Computed values

PET-OMAD-S (machine-learned potential) gives Cu3AgHg2Sn2S4Se4 (P1) a volume of 23 Å³/atom.
DFT (r2SCAN) gives BaZnGa(11-20) (P63/mmc) (6.5 Å film) a work function of 2.9 eV.